Calculated properties

## amorphous Si$_3$N$_4$ surface with 4.3 NH$_2$ nm⁻² and 4.3 NH nm⁻², reaction [C5HF6O2]* + RuO4 → [C5HF6O2]O2RuO2* at a full inhibitor layer of hexafluoroacetylacetone (enol) (bound by Hhfac + NH2* → C5HO2F6* + NH3; 1.7 per nm²), less one molecule per cell,, 1.16 nm² cell, gas at 10 Pa
transition-state theory on r²SCAN+rVV10 results
remark: not checked against measurements; its edge-sharing tetrahedra may be unusually reactive; one patch of a glass that a learned potential made; the product can fall back, so it assumes a further step that takes 1 s; the slab has a lower form; with estimated vibrations
log10 of the net rate per site in s⁻¹ at 150 °C, for this reaction in the absence of competing ones: 0.7
log10 of the net rate per site in s⁻¹ at 250 °C, for this reaction in the absence of competing ones: 0.6
log10 of the net rate per site in s⁻¹ at 350 °C, for this reaction in the absence of competing ones: -0.7

## the gas-phase dissociative electron attachment e⁻ + FeCl(CO) → Fe(CO)⁻ + Cl
B2GP-PLYP-D3(BJ)//ωB97X-D3(BJ) results
remark: not checked against measurements; spin-contaminated
thermochemical threshold E$_{th}$(0 K): 3.68 eV

## the reaction BH3* → BH2* + H* on Ir(111) precovered with 7.8 F per nm², 1.03 nm² cell
optB88-vdW//rev-vdW-DF2 results
remark: the same calculation in rev-vdW-DF2 missed its lab check on clean surfaces' barriers; no saddle was found on the path
maximum energy along the proposed reaction path, relative to the adsorbed reactant: 0.34 eV
maximum energy along the proposed path relative to the separately adsorbed products: 0.17 eV

## Si(111), with one H on each top Si atom, etch step (*Si)3Si(NH2) + H2O(g) → (*Si)2Si(NH2)(OH) + *SiH (H2O breaking the Si-Si back bond), 1.15 nm² cell
transition-state theory on r²SCAN+rVV10 results
remark: this method missed its lab check on barriers
common logarithm of the rate in s⁻¹ per empty site for crossing the barrier from the gas at 1 Torr and 25 °C: -25.4
common logarithm of the rate in s⁻¹ per empty site for crossing the barrier from the gas at 1 Torr and 250 °C: -13.8
common logarithm of the rate in s⁻¹ per empty site for crossing the barrier from the gas at 1 Torr and 600 °C: -7.5
common logarithm of the rate coefficient in s⁻¹ for crossing the barrier from the adsorbed state at 25 °C: -20.0
common logarithm of the rate coefficient in s⁻¹ for crossing the barrier from the adsorbed state at 250 °C: -6.9

## silicon (space group Fd-3m) with a substitutional bismuth concentration of 1.5×10²¹ atoms/cm³ (3.12 at.%), periodic array of neutral dopants, at the undoped r2SCAN lattice, no spin-orbit coupling
HSE06 on r²SCAN geometries results
remark: this method missed its lab check
computed energy gap change of the dopant-free host with an equal number of excess electrons in a homogeneous neutralizing background: -0.055 eV
m*$_e$,opt of the undoped host at matched carrier density with jellium compensation: 0.353 m0
unscreened plasma energy ħω_p of the undoped host at the same electron density in jellium: 2.46 eV

## gas-phase abstraction from NbI$_5$ by CH$_3$ to form NbI$_4$ and CH$_3$I
r²SCAN-D4//ωB97X-D3(BJ) results
remark: the same calculation in ωB97M-V missed its lab check on activation energies
enthalpy of the doublet transition state relative to the separated reactants at 298 K: -7.3 kJ/mol

## α-PbO2-type TiO2 with 1 Mg for Ti and 2 Ta for Ti in 16 formula units, lowest arrangement found, stress-free
LDA results
remark: the same calculation in r2SCAN+rVV10 missed its lab check; the rutile cell can't hold a distortion that may lower it; these methods wrongly put other TiO2 phases below rutile; the α-PbO2-type cell's phonons weren't tested
relative energy (rutile = 0): -26.5 meV per formula unit

## α-cristobalite SiO$_2$(101) with single silanols (one OH per surface Si) at 4.9 per nm², reaction O-Hf(NEt2)3* + H2O + H2O → O-Hf(NEt2)2(OH)* + HNEt2 + H2O (co-reactant's ligand exchange; following O-H* + Hf(NEt2)4 → O-Hf(NEt2)3* + HNEt2; the grafted Hf is bonded to one O and one OH of the surface), 1.63 nm² cell
rev-vdW-DF2//r²SCAN+rVV10 results
remark: not checked against measurements; other bonds change too
energy of reaction between isolated reactants and isolated products: -1.24 eV
reaction energy to the adsorbed product state, referenced to the separated reactants, before desorption: -1.98 eV
total E$_{des}$ of the two product gases: 0.74 eV

## gaseous NbO2F, name: fluorodioxoniobium
ωB97X-D3(BJ) results
net Hirshfeld charge on the Nb atom: 1.15 e
partial charge per O atom (Hirshfeld): -0.42 e
net Hirshfeld charge on the F atom: -0.30 e

## sinoite (disilicon dinitride oxide), Fe replacing Si (FeSi), charge -1, spin 5/2, about C1 symmetry, nucleus: N with 2 Si at 1.67 to 1.68 Å and 1 Fe at 1.91 Å, 1.91 Å from the atom with the most spin
r²SCAN on HSE06 geometries results
remark: in a test radical the isotropic part was over 25% off the all-electron value
a$_{iso}$(¹⁴N): 6.69 MHz
axial part b of the ¹⁴N hyperfine interaction (A∥ = a$_{iso}$ + 2b): 0.87 MHz

## bare W(110), bis(cyclopentadienyl)dimethylhafnium adsorbed on a full inhibitor layer of 3-hexyne (bound by hexyne → C6H9* + ½ H2; 3.4 per nm²), less one molecule per cell,, 1.48 nm² cell, gas at 10 Pa
transition-state theory on optB88-vdW//r²SCAN+rVV10 results
remark: not checked against measurements; with estimated vibrations
log₁₀ of the equilibrium fractional surface coverage of the undissociated molecule at 250 °C, reactions excluded: -5.7

## ZrCp(NMe2)3 adsorbed on 4H-SiC(0001), with one OH on each top Si atom, coverage 1.02 per nm², intact
r²SCAN+rVV10 results
remark: an idealized termination
surface deformation energy: 0.06 eV
deformation energy of the adsorbate: 0.20 eV
E$_{int}$ between the deformed adsorbate and surface: -1.03 eV
nonlocal dispersion component of E$_{ads}$: -0.72 eV

## BH3 adsorbed on bare Cu(111), coverage 1.14 per nm², intact
r²SCAN+rVV10 results
remark: this method missed its lab check; counts from the monomer, though the vapour can be largely dimers
E$_{slab}$+ads − E$_{slab}$ − E$_{ads}$,free: -1.69 eV

## gas-phase reaction ZrCl3(Me-amd) → ZrCl2(Me-amd) + Cl, Me-amd: N,N'-dimethylacetamidinato
a collision-limit estimate on ωB97M(2)//PBE0-D3(BJ) results
remark: not checked against measurements
log10 of the upper limit to the high-pressure-limit rate constant (s⁻¹) at 200 °C: -34.6
log10 of the upper limit to the high-pressure-limit rate constant (s⁻¹) at 300 °C: -25.7
log10 of the upper limit to the high-pressure-limit rate constant (s⁻¹) at 400 °C: -19.5

## gaseous W(NtBu)(NMe2), name: (tert-butylimido)(dimethylamido)tungsten
ωB97M-V//ωB97X-D3(BJ) results
remark: the doublet is spin-contaminated, so the true gap may differ much; a ground state's spin is unsure
electronic energy difference E(doublet) − E(quartet): 0.07 eV

## monoclinic zirconia in P2$_1$/c, monoclinic, Cl replacing O (ClO), charge 0, spin 1/2, on the O site with 3 Zr at a mean 2.09 Å, about C1 symmetry, nucleus: Cl with 3 Zr at 2.44 to 2.60 Å and 3 O at 2.64 to 2.71 Å, part of the defect, 2.44 Å from the atom with the most spin
HSE06 results
remark: the isotropic part lacks core polarization; in a test radical the isotropic part was over 25% off the all-electron value
a$_{iso}$(³⁵Cl): -3.06 MHz
anisotropic ³⁵Cl hyperfine parameter b (A∥ = a + 2b): -0.36 MHz